| compound | case | theory | remark | ⁷¹Ga NMR quadrupolar coupling parameter C_Q [MHz] |
|---|---|---|---|---|
| a-InGaZnO₄ obtained at a quenching rate of 3 K ps⁻¹ | Ga atom (bonded to 5 O; 3.12 Å from the defect) at an O vacancy (charge +2; the missing O was bonded to 3 In; nearest metals In at 2.3 Å, In at 2.6 Å, In at 2.7 Å, Ga at 2.8 Å and Ga at 3.1 Å) | HSE06 on r2SCAN geometries | such values missed their lab check; a learned potential made the glass | -7.7 |